DFT results

formula & case & method & remark & result \\
\hline
adsorbate-free (100) surface of Si$_{0.5}$Ge$_{0.5}$ with p(2×2)-ordered tilted dimers & C atom (bonded to H and 2 C, and to Ge of the surface) of intact adsorbed RuCp2, coverage 0.82 per nm² & r²SCAN+rVV10 & one random arrangement of the alloy; partly dissociated, with a bond stretched by over 18% & bond length C-H 1.10 Å; shortest bond length C-C 1.51 Å; longest bond length C-C 1.58 Å; bond length C-Ge (to the surface) 2.02 Å; height above the adsorbate-free surface's top heavy atom 1.3 Å \\
bare 2×2 adatom–rest-atom reconstructed (111) face of Si & C atom (in C2H5S; bonded to 3 H and C) of reacted EtSH (split into C2H5S (on Si) and H (on Si)), coverage 0.65 per nm² & r²SCAN+rVV10 & the real surface's full reconstruction is left out; other products may be lower & bond length C-H 1.09 Å; bond length C-C 1.52 Å; height above the adsorbate-free surface's top heavy atom 2.7 Å \\
hydroxylated rutile SnO2(110), with 4.7 terminal OH and 4.7 bridging OH per nm² & C atom (in CH3O3S; bonded to 3 H and S) of the adsorbed product of the step OH* + MeSO3H → O3SMe* + H2O, coverage 0.78 per nm² & r²SCAN+rVV10 & the product may have lower forms & bond length C-H 1.09 Å; bond length C-S 1.76 Å; height above the adsorbate-free surface's top heavy atom 2.5 Å \\
Mo(110) with half a monolayer of O adsorbed at three-fold hollows in a (2×1) pattern & C atom (in C13H17HfO; bonded to 3 H and C; 3.0 Å above the adsorbate-free surface's top heavy atom) of reacted Hf(MeCp)2Me(OMe) (split into C13H17HfO (on Mo and O) and CH3 (on Mo)), coverage 0.55 per nm² & r²SCAN+rVV10 & other products may be lower & bond length C-H 1.09 Å; bond length C-C 1.49 Å \\
amorphous Al2O3 with 7.2 OH per nm² & C atom (in a molecule with no bond to the surface; bonded to H, 2 C and Ru; one of 10 alike) of intact adsorbed RuCp2, coverage 0.90 per nm² & r²SCAN+rVV10 & one small patch, and a learned potential made the glass; the surface is metastable, as it has a lower form & bond length C-H 1.08 Å; bond length C-C 1.43 Å; bond length C-Ru 2.18 Å; height above the adsorbate-free surface's top heavy atom 0.2 Å \\
clean ($\bar{1}$11)-oriented monoclinic HfO$_{2}$ surface & C atom (bonded to H, 2 C and Zr; one of 5 alike) of intact adsorbed ZrCp(NMe2)3, coverage 0.76 per nm² & r²SCAN+rVV10 & - & bond length C-H 1.08 Å; bond length C-C 1.41 Å; bond length C-Zr 2.59 Å; height above the adsorbate-free surface's top heavy atom 3.0 Å \\
bare CoSi$_{2}$(111) slab whose topmost trilayer is Si–Co–Si & C atom (in CH3; bonded to 3 H, and to Si of the surface) of reacted AlMeCl2 (split into AlCl2 (on Co) and CH3 (on Si)), coverage 0.91 per nm² & r²SCAN+rVV10 & other products may be lower & bond length C-H 1.09 Å; bond length C-Si (to the surface) 1.89 Å; height above the adsorbate-free surface's top heavy atom 1.9 Å \\
α-cristobalite SiO2(101) with 4.9 OCH3 per nm² & surface C atom (bonded to 3 H, and to O of the adsorbate; 0.7 Å above the adsorbate-free surface's top heavy atom) beside reacted H2O (split into CH4O (with CH3 from the slab, with no bond to the surface) and H (on O)), coverage 0.61 per nm² & r²SCAN+rVV10 & other products may be lower & bond length C-H 1.09 Å; bond length C-O (to the adsorbate) 1.43 Å \\
pristine β-Si$_{3}$N$_{4}$(0001) & C atom (bonded to 3 H and C; C-C 1.53 Å) of intact adsorbed Ru(EtCp)2, coverage 0.67 per nm² & r²SCAN+rVV10 & the surface is metastable, as it has a lower form; partly dissociated, with a bond stretched by over 18% & bond length C-H 1.09 Å; height above the adsorbate-free surface's top heavy atom 3.0 Å \\
bare Ta(110) & C atom (in C10H8Mg; bonded to H and 2 C, and to Ta of the surface; one of 2 alike) of reacted MgCp2 (split into C10H8Mg (on Ta) and 2 × H (on Ta)), coverage 0.81 per nm² & r²SCAN+rVV10 & other products may be lower & bond length C-H 1.09 Å; shortest bond length C-C 1.44 Å; longest bond length C-C 1.50 Å; bond length C-Ta (to the surface) 2.33 Å; height above the adsorbate-free surface's top heavy atom 2.5 Å \\
hydroxylated monoclinic ZrO2(-111), with 4.5 bridging OH per nm² & C atom (bonded to H and 2 C; one of 5 alike) of intact adsorbed benzaldehyde, coverage 0.75 per nm² & r²SCAN+rVV10 & a bond of the surface opens & bond length C-H 1.08 Å; bond length C-C 1.39 Å; height above the adsorbate-free surface's top heavy atom 1.8 Å \\
hydroxylated (111) surface of bixbyite-type In$_{2}$O$_{3}$ with a bridging OH coverage of 3.4 nm⁻² & C atom (in C9H17N2Zr; bonded to H, 2 C and Zr; one of 5 alike) of the adsorbed product of the step O-H* + ZrCp(NMe2)3 → O-Zr(C5H5)(NMe2)2* + HNMe2, coverage 0.56 per nm² & r²SCAN+rVV10 & the product may have lower forms & bond length C-H 1.08 Å; shortest bond length C-C 1.41 Å; longest bond length C-C 1.42 Å; bond length C-Zr 2.62 Å; height above the adsorbate-free surface's top heavy atom 4.0 Å \\
pristine TiN(100) & C atom (in C4H12NSi; bonded to 3 H and C; one of 3 alike) of the adsorbed product of the step SiH2(NHtBu)2 → SiH2(NHtBu)* + NHtBu*, coverage 0.86 per nm² & r²SCAN+rVV10 & the program warned about the relaxation's electronic state; the product may have lower forms & bond length C-H 1.09 Å; bond length C-C 1.52 Å; height above the adsorbate-free surface's top heavy atom 3.6 Å \\
clean W(110) & C atom (bonded to H, 2 C and Ru; one of 5 alike) of intact adsorbed RuCpEt(CO)2, coverage 0.88 per nm² & r²SCAN+rVV10 & - & bond length C-H 1.08 Å; bond length C-C 1.43 Å; bond length C-Ru 2.22 Å; height above the adsorbate-free surface's top heavy atom 4.3 Å \\
hydroxylated wurtzite ZnO(0001) (5.6 bridging OH/nm²) & C atom (bonded to H, O and 2 C) of intact adsorbed iPrOH, coverage 0.92 per nm² & r²SCAN+rVV10 & the slab has an unscreened polarization field; at best metastable, as a reacted form is lower; a bond of the surface opens & bond length C-H 1.10 Å; bond length C-O 1.43 Å; bond length C-C 1.52 Å; height above the adsorbate-free surface's top heavy atom 1.6 Å \\
clean NiSi(010) surface (indexed in Pnma with b as the shortest axis) & C atom (bonded to 3 H and Si; one of 2 alike) of intact adsorbed SiMe2Cl2, coverage 0.89 per nm² & r²SCAN+rVV10 & the thin slab distorts; the surface is metastable, as it has a lower form; at best metastable, as a reacted form is lower & bond length C-H 1.09 Å; bond length C-Si 1.84 Å; height above the adsorbate-free surface's top heavy atom 3.6 Å \\